formula, symmetry, case, method, remark, result
LaRh2NiB, P2/m, "iron atom occupying a nickel lattice site (Fe(Ni)), 1 in 6", r2SCAN, -, substitution energy 0.94 eV
RbCrSe2, R-3m, -, HISS, -, largest atomic spin magnetic moment 3.266 μ_B
Nb5Se4, I4/m, -, r2SCAN, -, density of states within about 0.4 eV of the Fermi energy 0.515 states/eV per atom
AgCd2GaO4(100) surface, I-42m, 12.8 Å film, MS-B86bl, doubtful: it includes the strain energy of another functional's geometry, surface energy 0.94 J/m²
Y4N2STeSe, Cm, -, PBEsol, -, E_form -1.86 eV/atom
Y2Ir3Si5, C2/c, "Zn substituting for Si (site 3 of 3), 1 in 20", SevenNet-0 (machine-learned potential), -, substitution energy 1.00 eV
AmOCl(100) surface, P4/nmm, 7.9 Å film, HSEsol, doubtful: it includes the strain energy of another functional's geometry, surface energy 0.75 J/m²
SiO2, Pnnm, "gallium atom occupying a silicon lattice site (Ga(Si)), 1 in 16", r2SCAN, doubtful: the cell isn't fully relaxed, net spin magnetic moment per cell 1 μ_B; largest atomic spin magnetic moment 0.361 μ_B
NbFe4Pt5, P4/mmm, -, PBEsol, -, E_form -0.29 eV/atom
Fe7Co, I4/mmm, "(100) surface, 5.9 Å film", HSE06, -, density of states within about 0.2 eV of the Fermi energy 0.299 states/eV per atom; spin polarization near the Fermi level -37.48 %; largest atomic spin magnetic moment 3.233 μ_B
Ti3Zn3N, Fd-3m, "tin atom occupying a titanium lattice site (Sn(Ti)), 1 in 12", PBEsol, -, substitution energy 2.74 eV
Mo2RhPt, P4/mmm, "neutral Mo-on-Pt antisite, 32-atom cell, from the pure elements", PBEsol, -, formation energy E_f 1.38 eV